Computed values

Compound; Symmetry; Method; Remark; Result; lab value
In0.6875Ga0.3125As–In0.3125Al0.6875As heterointerface, (001) orientation, at the in-plane lattice constant of In0.25Ga0.75As; -; HSE06 + spin-orbit coupling; -; "ΔE_c (In0.3125Al0.6875As relative to In0.6875Ga0.3125As) 0.933 eV; ΔE_v (In0.6875Ga0.3125As relative to In0.3125Al0.6875As) 0.465 eV; calculated E_g(In0.6875Ga0.3125As) 0.505 eV; calculated E_g(In0.3125Al0.6875As) 1.90 eV"; -
In0.25Ga0.75As0.4375P0.5625–AlAs0.3125P0.6875 heterointerface, (001) orientation, at the in-plane lattice constant of GaAs; -; HSE06 + spin-orbit coupling; -; "ΔE_c (AlAs0.3125P0.6875 relative to In0.25Ga0.75As0.4375P0.5625) -0.268 eV; ΔE_v (In0.25Ga0.75As0.4375P0.5625 relative to AlAs0.3125P0.6875) 0.550 eV; calculated E_g(In0.25Ga0.75As0.4375P0.5625) 1.60 eV; calculated E_g(AlAs0.3125P0.6875) 1.88 eV"; -
SrTiO3(110)/rhombohedral BaTiO3(11-20); -; r²SCAN+rVV10 with HSE06 band edges; -; "ΔE_v (SrTiO3 relative to BaTiO3) 0.0384 eV; ΔE_c (SrTiO3 relative to BaTiO3) -0.293 eV"; the interface of SrTiO3 with BaTiO3: valence band offset 0 eV (in size)
P63/mmc BN(0001) on I4/mmm Ca2ZnN2(110); -; r²SCAN+rVV10; -; "ideal work of separation 0.450 J/m2; shortest film–substrate distance 1.63 Å; interface dipole Δ 0.777 eV"; -
Hg3AlTe3Br3; R3; r²SCAN+rVV10; -; "calculated density 6.34 g/cm³; E_hull (compound itself excluded from the hull) -18 meV/atom; cohesive energy of the solid 2.41 eV/atom"; -
Na2Te(110) with a FeCo(110) overlayer; -; r²SCAN+rVV10; -; "shortest film–substrate distance 2.79 Å; interface dipole Δ 2.27 eV"; -
YScO3(001)/Co3O4(110); -; r²SCAN+rVV10 with HSE06 band edges; -; "ΔE_v (YScO3 relative to Co3O4) -0.997 eV; ΔE_c (YScO3 relative to Co3O4) 2.11 eV"; -
Cu2CdSnS4(001) with a KMgF3(100) overlayer; -; r²SCAN+rVV10; -; "ideal work of separation 0.460 J/m2; shortest film–substrate distance 2.24 Å; interface dipole Δ -0.192 eV"; -
L12 Cu3Al; Pm-3m; r2SCAN meta-GGA; -; enthalpy of formation -0.2 eV/atom; Cu3Al (phase not stated): formation enthalpy -16.8 kcal/mol (298 K)
InGaP2(100) [zincblende (110)] with a NiAs(10-10) overlayer; -; r²SCAN+rVV10; -; "shortest film–substrate distance 2.32 Å; interface dipole Δ 0.351 eV"; -
Sr2Cd2SbAsF2; P4mm; r²SCAN+rVV10; -; "shear elastic modulus 28 GPa; elastic modulus (E) 70 GPa"; -
amorphous Al0.6P0.4O1.9 on GaN; -; r2SCAN meta-GGA; a learned potential made the glass; "ρ (insulator) 2.28 g/cm³; electronic contribution to the insulator's dielectric constant 2.17"; -